Si(SeO3)2 (space group P21/c) by r2SCAN meta-GGA -> band center of the strongest IR absorption 717 cm^-1, integrated intensity of the strongest infrared absorption band 1198 km/mol, sum of IR intensities 6939 km/mol, maximum polar-mode LO frequency ωLO 888 cm^-1
CuGaTeS (space group No. 9) by r2SCAN meta-GGA -> band center of the strongest IR absorption 320 cm^-1, integrated intensity of the strongest infrared absorption band 285 km/mol, sum of IR intensities 877 km/mol, maximum polar-mode LO frequency ωLO 346 cm^-1
MgV₂O₄ (space group No. 8) by r2SCAN+U and HSE06 -> band center of the strongest IR absorption 435 cm^-1, integrated intensity of the strongest infrared absorption band 773 km/mol, sum of IR intensities 5807 km/mol, maximum polar-mode LO frequency ωLO 760 cm^-1
SrV2F6 (space group P-31m) by r2SCAN+U and HSE06 -> band center of the strongest IR absorption 396 cm^-1, integrated intensity of the strongest infrared absorption band 1133 km/mol, sum of IR intensities 1864 km/mol, maximum polar-mode LO frequency ωLO 517 cm^-1